DFT results

Calculations on the (11-20) surface plane of rhombohedral InSbO3 (space group R3m, No. 160) (8.9 Å slab) with PBEsol yield a valence band maximum below the vacuum level of 6.90 eV.
With TM, we obtain for oxygen-site silicon (site 1 of 2) in h-WO3 (space group P6/mmm, No. 191) (11.1% Si-doped) a total spin moment per cell of 0.073 μ_B and a largest atomic spin magnetic moment of 0.052 μ_B.
With BEEF-vdW, we obtain for the (110) surface plane of monoclinic Ru7Nb6Ta (space group C2/m, No. 12) (8.5 Å slab) (remark: doubtful: it includes the strain energy of another functional's geometry) an E_surf of 2.65 J m-2.
Calculations on rhombohedral GaPd6Ba2As (space group R-3m, No. 166) with PET-MAD-S 1.6 (machine-learned potential) yield an average volume per atom of 21.9 Å³/atom.
Calculations on Fe2CoAuN (space group P4/mmm) with OFR2 yield a density of states N(E) averaged over approximately E_F ± 0.4 eV of 0.829 states/eV per atom, an electron spin polarization in an energy window around E_F of -63.24 %, a largest atomic spin magnetic moment of 2.475 μ_B and an energy relative to the composition-weighted average of Co3AuN and Fe3AuN in their Pm-3m forms of -5.867 meV per atom.
Calculations on tellurium-site bismuth (site 1 of 3) in monoclinic Hg4Cd4S5Te3 (space group Pm, No. 6) (sublattice concentration 1/6) with HSE06 yield a calculated HOMO-LUMO energy gap ΔE_HL of 0.000 eV.
With HISS, we obtain for nickel-site lead in wolframite-type WNiO4 (sublattice concentration 1/4) (remark: not the ground state) a calculated largest eigenvalue gap in the neighborhood of the Fermi level of 3.283 eV, a calculated HOMO-LUMO energy gap ΔE_HL of 3.283 eV, a total spin moment per cell of 6 μ_B and a largest atomic spin magnetic moment of 1.805 μ_B. Experimentally, undoped WNiO4 (wolframite, P2/c) has a band gap of 2.97 eV.
Calculations on monoclinic CuPbSrO3 (space group C2/c, No. 15) with MACE-MPA-0 (machine-learned potential) yield a highest Gamma-point phonon wavenumber of the calculated cell of 459.8 cm-1.
With r2SCAN, we obtain for oxygen-site nitrogen (2-fold site) in rhombohedral Ga2CaAs2O7 (space group R32, No. 155) (sublattice concentration 1/21) a calculated HOMO-LUMO energy gap ΔE_HL of 1.456 eV.
Calculations on a neutral phosphorus-on-indium antisite in tetragonal Ga3InP4 (space group P-4m2, No. 115) (pure-element reservoirs, 32-atom supercell) with PET-MAD-S 1.6 (machine-learned potential) yield an energy of formation of 2.24 eV.
Calculations on monoclinic Bi2Sr3Ba3SbCl3 (space group Cm, No. 8) with LDA yield a calculated band gap of 0.80 eV.
With r2SCAN, we obtain for tantalum-site lutetium in double perovskite TaAlSr2O6 (sublattice concentration 1/4) a unit-cell parameter a of 7.865 angstrom, an average distance from the dopant site to its 6 nearest neighbors of 2.130 angstrom and a relative change in mean atomic volume of 2.757 %.